Simulation summary

Compound, Space group, Functional, Result
CaSnI4, "C2/m, monoclinic", r²SCAN+rVV10, electron effective mass me* along the b direction 0.24 mₑ; me* at 10° from the ab-plane normal 0.59 mₑ; effective mass of electrons at an angle of 10° to the crystallographic a axis 1.6 mₑ
SnBS3, "P21/c, monoclinic", r²SCAN+rVV10, electron effective mass me* along the b direction 0.30 mₑ; effective mass of electrons at an angle of 13° to the normal of the (100) plane 0.49 mₑ; effective mass mn* for electrons 13° away from the c axis 2.9 mₑ
Li2W2O7, P-1, r2SCAN meta-GGA, effective mass of electrons at an angle of 5° to the crystallographic a axis 5.5 mₑ; me* at 20° from the ab-plane normal 7.8 mₑ; me* at 20° from [1−1−1] 27 mₑ
FeVF6, R-3, r²SCAN+U, ab-plane effective electron mass 3.7 mₑ; c-axis electron effective mass 3.0 mₑ
Hg4AsI5, "Cmce, orthorhombic", r²SCAN+rVV10, c-axis electron effective mass 0.19 mₑ; electron effective mass me* along the b direction 0.20 mₑ; electron effective mass along a 0.24 mₑ
Ba3Al2Se6, "C2/c, monoclinic", r²SCAN+rVV10, electron effective mass me* along the b direction 0.88 mₑ; c-axis electron effective mass 0.94 mₑ; electron effective mass m* parallel to the reciprocal axis a* 2.6 mₑ
SrCa(O2)2, C2/m, r2SCAN meta-GGA, effective mass of electrons at an angle of 32° to the crystallographic a axis 0.34 mₑ; me* at 32° from the ab-plane normal 1.0 mₑ; electron effective mass me* along the b direction 27 mₑ
C11H11FN2O, "P21, monoclinic", r²SCAN+rVV10, electron effective mass me* along the b direction 1.3 mₑ
Cs3Na2I5, Immm, r²SCAN+rVV10, electron effective mass along a 0.32 mₑ; c-axis electron effective mass 0.35 mₑ; electron effective mass me* along the b direction 0.36 mₑ
SrNbH5, "Pnnm, orthorhombic", r2SCAN meta-GGA, electron effective mass along a 0.10 mₑ; c-axis electron effective mass 0.96 mₑ; electron effective mass me* along the b direction 27 mₑ
YFeO3, "R-3c, rhombohedral", r²SCAN+U, ab-plane effective electron mass 22 mₑ; c-axis electron effective mass 21 mₑ
P2Se3, "P21/c, monoclinic", r²SCAN+rVV10, electron effective mass me* along the b direction 1.1 mₑ; me* at 34° from [101] 1.2 mₑ; me* at 18° from [10−1] 2.0 mₑ